Computed values

With MACE-MPA-0 (machine-learned potential), we obtain for ordered Sc0.75Al0.25N [#8] a mean atomic volume of 12.6 Å³ per atom.

With DFT-PBEsol, we obtain for Mg6CuSb [#38] a heat of formation of -0.02 eV atom⁻¹.